Ce1 Hf7 O16 (11-3) (P-1), top layer 4 O, then 4 O and 3 O, from the bulk band edges by r2SCAN meta-GGA -> electron affinity 4.76 eV
Bi2 S2 Se1 (101) (Immm), top layer a half layer of Se, then S, from the bulk band edges by HSE06 hybrid DFT -> electron affinity 4.48 eV
Na3 Nb1 S4 (100) (Fdd2), top layer S, then a half layer of S and S, from the bulk band edges by HSE06 hybrid DFT -> electron affinity 3.74 eV
Be1 F4 Sr1 (010) (P21/c), top layer SrF, then F, from the bulk band edges by r2SCAN meta-GGA -> electron affinity -0.73 eV
chalcopyrite CdGeAs2 (I-42d), (001) surface, ending in half a plane of As over CdGe, from the bulk band edges by HSE06 hybrid DFT -> electron affinity 4.68 eV
Ba3 O5 V1 (101) (I4/mcm), top layer a half layer of O, then O and Ba, from the bulk band edges by r²SCAN+U -> electron affinity 1.52 eV
MgSn(BO3)2 (R-3), (01-12) surface, ending in half a plane of B2O2 over 2 O, from the bulk band edges by HSE06 hybrid DFT -> electron affinity 3.63 eV
rock-salt SrO (Fm-3m), (110) surface, ending in SrO over SrO, from the bulk band edges by r2SCAN meta-GGA -> electron affinity 0.14 eV [observed: SrO (Fm-3m): electron affinity 1 eV]
O6 Sr1 Ti2 Zn1 (010) (C2/c), top layer Zn, then 2 O and Sr, from the bulk band edges by HSE06 hybrid DFT -> electron affinity 1.78 eV
Ga4 Nb1 O8 (20-1) (C2/m), top layer O, then Ga, from the bulk band edges by HSE06 hybrid DFT -> electron affinity 4.93 eV
Co1 Na6 S4 (11-20) (P63mc), top layer Na (out of NaS), then S (out of NaS), Na, Na2CoS2, Na, NaS, NaS and Na, from the bulk band edges by r2SCAN meta-GGA -> electron affinity 1.37 eV
Ba1 Ga1 Gd1 O7 Zn3 (10-10) (P63mc), top layer a half layer of O, then BaGdZn, from the bulk band edges by HSE06 hybrid DFT -> electron affinity 2.40 eV
Cl3 Ni1 Rb1 (10-10) (P63/mmc), top layer Rb, then Cl, from the bulk band edges by HSE06 hybrid DFT -> electron affinity 2.40 eV
Ag1 Cr1 Cu1 F6 (11-1) (C2/c), top layer a half layer of Ag, then F and Cu, from the bulk band edges by HSE06 hybrid DFT -> electron affinity 3.37 eV
Ba2 O17 P6 (001) (P21), top layer a half layer of O, then O, a half layer of P, O, O, a half layer of O and O, from the bulk band edges by HSE06 hybrid DFT -> electron affinity 2.10 eV
cristobalite-type BAsO4 (I-4), (112) surface, ending in O over BAs, from the bulk band edges by r2SCAN meta-GGA -> electron affinity 5.32 eV
Mn4 O12 Sr7 (011) (P21/c), top layer a half layer of O, then O, from the bulk band edges by HSE06 hybrid DFT -> electron affinity 1.19 eV
C10H14CdN4O4 (021) (P-1), top layer N, then H, from the bulk band edges by r²SCAN+rVV10 -> electron affinity 1.78 eV
Cu2Al2Se3S (C2), (20-1) surface, ending in Se over Al, from the bulk band edges by r2SCAN meta-GGA -> electron affinity 3.71 eV
α-CaAlF5 (10-2) (C2/c), top layer F, then CaAlF3, from the bulk band edges by r2SCAN meta-GGA -> electron affinity 0.36 eV
Ni4 O5 Zn1 (010) (C2/m), top layer Ni4 O5 Zn1, then Ni4 O5 Zn1, from the bulk band edges by r²SCAN+U -> electron affinity 2.64 eV
Ca2 Cu1 O3 (110) (Immm), top layer Ca2CuO2, then O, from the bulk band edges by HSE06 hybrid DFT -> electron affinity 1.45 eV
Cd1 Mg2 O3 (10-10) (P-3m1), top layer O (out of MgO), then Mg (out of MgO) and CdO, from the bulk band edges by HSE06 hybrid DFT -> electron affinity 5.16 eV
Mo1 N2 (10-10) (P63/mmc), top layer Mo, then 4 N, from the bulk band edges by HSE06 hybrid DFT -> electron affinity 2.91 eV